Crystal	Space group	System	Method	Remark	Result
4H-silicon carbide	-	complex formed by a scandium-on-silicon substitution and a missing carbon atom, hk configuration, C(h) and Si(k) sites, total magnetic moment 1 μ_B for q = 0 and 0 μ_B for q = -1	HSE	the spin is unsure; such energies were too low in their lab check	vertical emission energy if radiative (electron capture at charge 0) 0.70 eV; vertical photoionization energy (electron release from charge -1) 1.55 eV; vertical emission energy if radiative (hole capture at charge -1) 1.59 eV; vertical photoionization energy (hole release from charge 0) 2.44 eV
monoclinic HfO2	P21/c	Ti on Hf's site next to interstitial Li, net spin 0 μB at charge +1 and 1 μB at charge 0	HISS	such values missed their lab check	vertical emission energy if radiative (electron capture at charge +1) 1.79 eV; vertical photoionization energy (electron release from charge 0) 4.16 eV